According to r2SCAN, MgPdAl₂ [Cmcm, No. 63] has an elastic constant C11 of 137 GPa, an elastic constant C12 of 66.6 GPa, an elastic constant C13 of 86.0 GPa, an elastic constant C22 of 152 GPa, an elastic constant C23 of 65.9 GPa and an elastic constant C33 of 136 GPa. According to r2SCAN, Na₄Sn₄(C₂O₄)₃F₆ [P1̄, No. 2] has an elastic constant C11 of 79.9 GPa, an elastic constant C12 of 19.4 GPa, an elastic constant C13 of 13.7 GPa, an elastic constant C22 of 39.5 GPa, an elastic constant C23 of 11.4 GPa and an elastic constant C33 of 32.8 GPa. At the r²SCAN+U level, Mn₃CrO₆ [R3̄, No. 148] shows an elastic constant C15 of -6.6 GPa. At the r2SCAN level, Eu6NpO12 [R-3] shows an elastic constant C11 of 227 GPa, an elastic constant C12 of 112 GPa, an elastic constant C13 of 82.1 GPa, an elastic constant C33 of 230 GPa, an elastic constant C44 of 58.6 GPa and an elastic constant C14 of -5.4 GPa. At the r2SCAN level, La₇Zn [Fm3̄m, No. 225] shows an elastic constant C11 of 37.6 GPa, an elastic constant C12 of 22.5 GPa and an elastic constant C44 of 27.5 GPa. According to r²SCAN+U, Ba₄Mo₃O₁₀ [C2/m, No. 12] has an elastic constant C44 of 58.4 GPa, an elastic constant C55 of 81.5 GPa, an elastic constant C66 of 61.0 GPa, an elastic constant C15 of -22.4 GPa, an elastic constant C25 of -1.9 GPa and an elastic constant C35 of -11.9 GPa. At the r2SCAN level, CrThSe₃ [Pnma, No. 62] shows an elastic constant C11 of 106 GPa, an elastic constant C12 of 64.7 GPa, an elastic constant C13 of 48.5 GPa, an elastic constant C22 of 125 GPa, an elastic constant C23 of 46.8 GPa and an elastic constant C33 of 86.3 GPa. At the r2SCAN level, ScNi₃CuB [P6/mmm, No. 191] shows an elastic constant C11 of 277 GPa, an elastic constant C12 of 111 GPa, an elastic constant C13 of 118 GPa, an elastic constant C33 of 326 GPa and an elastic constant C44 of 63.4 GPa. According to r2SCAN, Zr2Co3Pt [R-3m] has an elastic constant C11 of 309 GPa, an elastic constant C12 of 142 GPa, an elastic constant C13 of 114 GPa, an elastic constant C33 of 210 GPa, an elastic constant C44 of 80.8 GPa and an elastic constant C14 of 16.4 GPa. At the r²SCAN+U level, BiMn₂SnO₆ [P1, No. 1] shows an elastic constant C44 of 48.3 GPa, an elastic constant C55 of 54.9 GPa, an elastic constant C66 of 62.6 GPa, an elastic constant C14 of 10.0 GPa, an elastic constant C15 of -1.5 GPa and an elastic constant C16 of 10.1 GPa. According to r²SCAN+rVV10, Hg3CdTe4 [Pmn21] has an elastic constant C11 of 60.5 GPa, an elastic constant C12 of 37.0 GPa, an elastic constant C13 of 28.4 GPa, an elastic constant C22 of 60.2 GPa, an elastic constant C23 of 28.8 GPa and an elastic constant C33 of 72.7 GPa. According to r2SCAN, NASICON-type LTP has an elastic constant C11 of 240 GPa, an elastic constant C12 of 94.0 GPa, an elastic constant C13 of 48.5 GPa, an elastic constant C33 of 125 GPa, an elastic constant C44 of 53.5 GPa and an elastic constant C14 of -8.1 GPa.